monoclinic SnPb3I8 (P2/m), 2D form, 2 monolayers by PBE0@PBE (remark: doubtful: the step to a band edge, which was taken from another method's bands, may not hold here) => calculated energy band gap 3.49 eV
trigonal In3P2Sb(11-20) surface (P3m1), thickness t = 8.7 Å by DFT-LDA => calculated energy band gap 0.83 eV
KInTe2 (I4/mcm) by GW (G₀W₀@PBE) => calculated energy band gap 1.73 eV
cotunnite-type BaH2(100) surface, thickness t = 16.6 Å by r²SCAN => calculated energy band gap 3.22 eV